First-principles data

- interstitial O near the interface of amorphous HfO2 on amorphous Al2O3, 1.7 Å into the amorphous Al2O3 from interface 1, bonded to 2 Al + 1 Hf at charge +2, bonded to 3 Al at charge -2: TASK (remark: one site in one model; shallow levels aren't counted; includes a wider rearrangement of the stack; the defect moves or rebonds away from this site; its depth differs with its charge) q(E_F = E_VBM), a-HfO2 2 e, stable charge q with the Fermi energy at the amorphous HfO2 conduction-band edge -2 e